Calculated properties

At the r2SCANh level, Mo8CuPr4Li3O32 [C2] (remark: 4f levels left out) shows a bandgap calculated with spin–orbit coupling (SOC) of 1.88 eV.

According to r2SCANh, Sr32Ge7RuN32 [C2] has a bandgap calculated with spin–orbit coupling (SOC) of 0.66 eV.

At the HSE06 level, TlCa5Ge9O24 [Cm] shows a bandgap calculated with spin–orbit coupling (SOC) of 1.83 eV, a crystal density of 5.21 g/cc and an energy above the lowest-energy combination of other phases of 43 meV per atom.

According to HSE06, Al22Be9Si9As40 [P2] has a bandgap calculated with spin–orbit coupling (SOC) of 0.80 eV, a crystal density of 3.86 g/cc and an energy above the lowest-energy combination of other phases of 34 meV per atom.

At the HSE06 level, IrAl5Bi6Te6O36 [P321] shows a bandgap calculated with spin–orbit coupling (SOC) of 2.21 eV.

At the HSE06 level, Zn23Sr11Tl2O36 [P1] shows a bandgap calculated with spin–orbit coupling (SOC) of 2.16 eV, a crystal density of 6.31 g/cc and an energy above the lowest-energy combination of other phases of 71 meV per atom.

According to HSE06, Al16Gd12La4O47 [Pm] has a bandgap calculated with spin–orbit coupling (SOC) of 2.72 eV.

According to HSE06, Ti7Al16PdO40 [Pmm2] has a bandgap calculated with spin–orbit coupling (SOC) of 3.14 eV, a crystal density of 3.87 g/cc and an energy above the lowest-energy combination of other phases of 39 meV per atom.

At the HSE06 level, Na21Sr2O(CN2)11(NH2) [Cm] shows a bandgap calculated with spin–orbit coupling (SOC) of 4.18 eV.

According to HSE06, Ti8PbGe15O48 [P1] has a bandgap calculated with spin–orbit coupling (SOC) of 4.38 eV, a crystal density of 4.34 g/cc and an energy above the lowest-energy combination of other phases of 46 meV per atom.

At the HSE06+D3 level, N8H32SeO31I8 [P1] shows a bandgap calculated with spin–orbit coupling (SOC) of 2.87 eV, a crystal density of 3.15 g/cc and an energy above the lowest-energy combination of other phases of 387 meV per atom.

At the HSE06 level, Be16NiSi16As32 [P1] shows a bandgap calculated with spin–orbit coupling (SOC) of 1.21 eV.

At the HSE06 level, Sn3PtPb2O12 [Cmmm] shows a bandgap calculated with spin–orbit coupling (SOC) of 1.35 eV.

At the HSE06+D3 level, In7TlP8S32 [P2] shows a bandgap calculated with spin–orbit coupling (SOC) of 2.93 eV, a crystal density of 3.41 g/cc and an energy above the lowest-energy combination of other phases of 14 meV per atom.

According to HSE06, In12AlP13 [R3] has a bandgap calculated with spin–orbit coupling (SOC) of 1.53 eV, a crystal density of 4.58 g/cc and an energy above the lowest-energy combination of other phases of 4 meV per atom.

At the r2SCANh level, In15SnSi7O40P [Pm] shows a bandgap calculated with spin–orbit coupling (SOC) of 1.59 eV, a crystal density of 4.90 g/cc and an energy above the lowest-energy combination of other phases of 97 meV per atom.

At the HSE06 level, Ti15PdSr16O48 [Fm-3m] shows a bandgap calculated with spin–orbit coupling (SOC) of 3.39 eV, a crystal density of 5.26 g/cc and an energy above the lowest-energy combination of other phases of 0 meV per atom.

According to r2SCANh, Ag14AuIn7Ga6O28 [P-1] has a bandgap calculated with spin–orbit coupling (SOC) of 1.46 eV, a crystal density of 7.44 g/cc and an energy above the lowest-energy combination of other phases of 60 meV per atom.

According to r2SCANh, PdTi7Si16O48 [P2] has a bandgap calculated with spin–orbit coupling (SOC) of 2.62 eV, a crystal density of 3.26 g/cc and an energy above the lowest-energy combination of other phases of 89 meV per atom.

According to r2SCANh, Ta16Ca7TeO48 [I-42m] has a bandgap calculated with spin–orbit coupling (SOC) of 1.80 eV, a crystal density of 7.26 g/cc and an energy above the lowest-energy combination of other phases of 99 meV per atom.

At the r2SCANh level, TaSn6RhGa16O40 [P1] shows a bandgap calculated with spin–orbit coupling (SOC) of 1.88 eV, a crystal density of 6.03 g/cc and an energy above the lowest-energy combination of other phases of 96 meV per atom.

At the HSE06 level, Ta7RhGd8O32 [C2] shows a bandgap calculated with spin–orbit coupling (SOC) of 1.99 eV.

According to HSE06, Mo3MnCa3NaO16 [P-4] has a bandgap calculated with spin–orbit coupling (SOC) of 2.26 eV.

According to HSEsol, Ag4Na20Ge8PoSe27 [P1] has a bandgap calculated with spin–orbit coupling (SOC) of 1.76 eV, a crystal density of 4.13 g/cc and an energy above the lowest-energy combination of other phases of 9 meV per atom.